The etch step (*O)2SiF2 + H(g) → (*O)SiF2• + *OH (H• breaking the Si-O back bond, from the O side; once the site has reacted with 1 HF) on a-SiO2 (4.1 OH/nm²) (initial bond lengths of one Si at the site: Si–F 1.57, 1.58 Å and Si–O 1.60, 1.61 Å, 1.61 Å bond cleaved, 1.45 nm² cell) was studied in r2SCAN+rVV10 (remark: one patch of a glass that a learned potential made; one site of one small amorphous model; the surface is metastable, as it has a lower form; charges from the smooth valence density), where its Bader charge of the reacting Si atom at the transition state equals 2.96 e, its Bader charge of the reacting O atom at the transition state equals -1.52 e and its Bader charge of the reacting H atom at the transition state equals 0.25 e.